Simulation summary

SrAgAuGa2 (Imm2, #44) was studied in DFT-r2SCAN, where its permittivity at 633 nm (ε1) equals -9.9 and its permittivity at 633 nm (ε2) equals 26.
Rh3Ir3Pt (R-3, #148) was studied in DFT-r2SCAN, where its permittivity at 633 nm (ε1) equals -33 and its permittivity at 633 nm (ε2) equals 35.
YCu5 (F-43m, #216) was studied in DFT-r2SCAN, where its permittivity at 633 nm (ε1) equals -3.3 and its permittivity at 633 nm (ε2) equals 22.
Within DFT-r2SCAN, Sc6Rh5In (Immm) is found to have a permittivity at 633 nm (ε1) of -3.4 and a permittivity at 633 nm (ε2) of 7.7.
CaRhPdGe2 (I-4m2, #119) was studied in DFT-r2SCAN, where its permittivity at 633 nm (ε1) equals -3.7 and its permittivity at 633 nm (ε2) equals 12.
UCo2 (Fd-3m, #227) was studied in DFT-r2SCAN, where its permittivity at 633 nm (ε1) equals -4.0 and its permittivity at 633 nm (ε2) equals 36.
Within DFT-r2SCAN, ScMgPt4Ga2 (P4/mmm) is found to have a permittivity at 633 nm (ε1) of -5.3 and a permittivity at 633 nm (ε2) of 16.
SrMg3Zn2 (C2/m, #12) was studied in DFT-r2SCAN, where its permittivity at 633 nm (ε1) equals -14 and its permittivity at 633 nm (ε2) equals 15.
Within r2SCAN+rVV10, Ba2Rh2GeSi (P4mm, #99) is found to have a permittivity at 633 nm (ε1) of -0.19 and a permittivity at 633 nm (ε2) of 9.9.
Within DFT-r2SCAN, Ti4MoBi (C2/m, #12) is found to have a permittivity at 633 nm (ε1) of 4.4 and a permittivity at 633 nm (ε2) of 25.
Within DFT-r2SCAN, Ni4CBi2 (I4/mmm, #139) is found to have a permittivity at 633 nm (ε1) of 0.84 and a permittivity at 633 nm (ε2) of 26.
Within DFT-r2SCAN, InGaSn (Fmmm, #69) is found to have a permittivity at 633 nm (ε1) of -45 and a permittivity at 633 nm (ε2) of 24.